Calculated properties

zinc-blende GeSi, point defect Ni_Si, an ordered alloy, charge -1, spin 1/2, about Cs symmetry by r²SCAN on HSE06 geometries (remark: not the lowest state that a search found; not HSE06's ground state) => net spin on all the Ge atoms 0.24 electrons, net spin on all the Ni atoms 0.58 electrons, net spin on all the Si atoms 0.18 electrons
rutile GeO2, point defect Ru_Ge, charge 0, spin 1, about D2h symmetry by DD-PBE0 on HSE06 geometries => net spin on all the Ge atoms 0.01 electrons, net spin on all the O atoms 0.49 electrons, net spin on all the Ru atoms 1.50 electrons